First-principles data

r²SCAN run on monoclinic HfO2 [P21/c], S-for-O substitution (SO), on the O site with 3 Hf neighbours at a mean 2.08 Å, net spin 1 μB at charge +5 and 0 μB at charge +4 (remark: it has rearranged away from the named sites; one charge is never the lowest (negative U); the same atoms are lower as another defect; an unsure charge correction; one charge would lose its carrier to a band; the host also self-traps holes; such barriers missed their lab check, and real ones can be far lower) finished: hole capture barrier E_b (classical, CCD, initial charge state q = +4) = 0.48 eV
r²SCAN run on sapphire (Al2O3), C interstitial defect (C_i), net spin 0 μB at charge 0 and 1 μB at charge -1 (remark: a lower electronic state was found; such barriers missed their lab check, and real ones can be far lower) finished: classical activation energy for electron capture at charge 0, from the CC diagram = 0.40 eV, electron capture barrier from Marcus theory (initial charge state 0) = 0.30 eV, Marcus-theory energy barrier to hole capture, initial charge -1 = 0.81 eV
HSE run on 4H-SiC, F-for-C substitution (FC), on the quasi-cubic site of C, net spin 0 μB at charge +3 and 1 μB at charge +2, in a metastable form at charge +3 (remark: one charge is never the lowest (negative U); such barriers missed their lab check, and real ones can be far lower) finished: hole capture barrier E_b (classical, CCD, initial charge state q = +2) = 0.15 eV, Marcus-theory energy barrier to hole capture, initial charge +2 = 0.23 eV
HISS run on α-quartz SiO2 [P3221], Pt interstitial defect (Pt_i), net spin 1 μB at charge -1 and 0 μB at charge -2, in a metastable form at charge -2 (remark: one charge is never the lowest (negative U); such barriers missed their lab check, and real ones can be far lower) finished: classical activation energy for electron capture at charge -1, from the CC diagram = 0.00 eV, electron capture barrier from Marcus theory (initial charge state -1) = 0.00 eV
HISS run on β-Ga2O3, C interstitial defect (C_i), net spin 0 μB at charge 0 and 1 μB at charge -1, in a metastable form at charge 0 (remark: a lower electronic state was found; one vibration describes it poorly; such barriers missed their lab check, and real ones can be far lower) finished: classical activation energy for electron capture at charge 0, from the CC diagram = 1.89 eV
r²SCAN run on monoclinic ZrO2, Ru-for-Zr substitution (RuZr), net spin 1 μB at charge -3 and 0 μB at charge -4, in a metastable form at charge -4 (remark: one charge is never the lowest (negative U); it has rearranged away from the named sites; such barriers missed their lab check, and real ones can be far lower) finished: classical activation energy for electron capture at charge -3, from the CC diagram = 0.23 eV, electron capture barrier from Marcus theory (initial charge state -3) = 0.21 eV
DD-r2SCAN run on diamond cubic Si [Fd-3m], C–Ga complex (C_i–Ga_Si), net spin 1 μB at charge 0 and 0 μB at charge -1, in a metastable form at charge 0 (remark: such barriers missed their lab check, and real ones can be far lower) finished: classical activation energy for electron capture at charge 0, from the CC diagram = 0.37 eV, electron capture barrier from Marcus theory (initial charge state 0) = 0.34 eV, Marcus-theory energy barrier to hole capture, initial charge -1 = 0.79 eV
HISS run on beta-Si3N4, Ga-for-Si substitution (GaSi), net spin 1 μB at charge 0 and 0 μB at charge -1 (remark: from an extrapolated curve; such barriers missed their lab check, and real ones can be far lower) finished: hole capture barrier E_b (classical, CCD, initial charge state q = -1) = 0.01 eV
HISS run on alpha-GaN, vacancy–B complex (VGa–BGa), net spin 1 μB at charge -2 and 0 μB at charge -3 (remark: from an extrapolated curve; such barriers missed their lab check, and real ones can be far lower) finished: hole capture barrier E_b (classical, CCD, initial charge state q = -3) = 1.36 eV
HISS run on InGaZnO4 [P2/m], W-for-In substitution (WIn), with its cations ordered, on the In site with 6 O neighbours at a mean 2.19 Å, net spin 1 μB at charge +2 and 2 μB at charge +1 (remark: such barriers missed their lab check, and real ones can be far lower) finished: classical activation energy for electron capture at charge +2, from the CC diagram = 0.00 eV, electron capture barrier from Marcus theory (initial charge state +2) = 0.00 eV, Marcus-theory energy barrier to hole capture, initial charge +1 = 0.88 eV